Calculated properties

PBEsol (partly with r2SCAN force constants) + T-matrix and Boltzmann transport run on β-gallium oxide in C2/m, Fe interstitial, charge +3, 5 unpaired electrons, no free-carrier scattering, 1e20 defects/cm³ (remark: the same calculation in r2SCAN missed its lab check on dopants that give free carriers; the defect's scattering is probably a little low; leaves out scattering by the defect's spin or reorientation; the longest shear waves are probably too slow; rough, as a distortion around the defect is nearly unstable) finished: mean phonon-defect scattering rate from the force-constant change alone (1 THz) = 3.0 ns⁻¹
rev-vdW-DF2 run on EtSH adsorbed on Cu(100), with half a layer of Cl in fourfold hollows (c(2×2)), coverage 0.99 per nm², intact (remark: not checked against measurements) finished: adsorption energy (negative if bound) = -0.29 eV
CCSD(T) with measured sublimation enthalpies and rev-vdW-DF2's formation energy of the solid run on overall reaction MoI₄(g) + 2 SiH₄(g) = MoSi₂(s) + 4 H₂(g) + 2 I2(g) finished: reaction enthalpy at 298 K = -1.53 eV
r2SCAN ΔSCF on r2SCAN+rVV10 geometries run on α-cristobalite SiO₂(101) surface with 4.9 single silanol groups per nm², surface O atom (bonded to H and Si, and to Fe of the adsorbate; level with the adsorbate-free surface's top heavy atom) beside the adsorbed product of the step O-Fe(C5H5)* + H2O → O-Fe(OH)* + CpH (earlier: FeCp2 binds at O-H and loses Cp as CpH), coverage 0.61 per nm² (remark: its lab check passed, but had no case like this; the product may have lower forms; less sure, as electrons probably drifted into a level that the hole pulls down) finished: core-level O 1s binding energy (from the vacuum level of the adsorbate-free surface, calibrated to one measured line) = 539.40 eV, core-level O 1s binding-energy shift (relative to the substrate's own line) = 1.43 eV, final-state (screening) part of the O 1s shift (relative to the substrate's own line) = 0.32 eV
all-electron r2SCAN ΔSCF on r2SCAN+rVV10 geometries run on gaseous chlorodimethylindium (InMe2Cl), Cl atom (bonded to In), isolated molecule (remark: its lab check passed, but lacked some of these elements) finished: core-level Cl 2p3/2 binding-energy shift (relative to Cl bonded to H in gaseous HCl) = -3.12 eV
PBEsol on r2SCAN geometries run on In on Ta's site in amorphous Ta39Al14N47, mean over sites (remark: not checked against measurements; a learned potential made the glass) finished: substitution energy (against bulk In and bulk Ta) = 3.00 eV
r2SCAN with half a core hole run on amorphous In-Ga-Zn-O (In:Ga:Zn = 2:3:1), O atom (neighbours Ga at 1.84 Å (which has 4 O), Ga at 1.86 Å (5 O), Zn at 1.92 Å (5 O)), defect-free, quenched sample 2, 1 eV broadening, energy scale calibrated to ZnO's measured peak (remark: such values missed their lab check; a learned potential made the glass) finished: onset of the O K-edge absorption (where the cross-section reaches 0.25 Mb) = 532.89 eV, centroid of the O K-edge absorption (over 528 to 548 eV) = 539.34 eV, peak energy of the O K-edge absorption (1st of 2 peaks) = 535.2 eV, peak energy of the O K-edge absorption (2nd of 2 peaks) = 540.0 eV
rev-vdW-DF2 run on the reaction Cu(P(CH3)3)(Cp)* → Cu(Cp)* + P(CH3)3* on Al-terminated θ-CuAl2(001) precovered with 16.4 H per nm², 1.83 nm² cell (remark: this method missed its lab check on clean surfaces' barriers; the surface itself rearranges; the layer rearranges into a higher form than its reference, and a lower one may exist; may include a further rebuilding of the surface) finished: activation barrier from the adsorbed reactant = 0.43 eV, energy of the transition state relative to the gas-phase reactant = -0.48 eV, energy of the transition state less that on the clean surface, both relative to the gas = 0.93 eV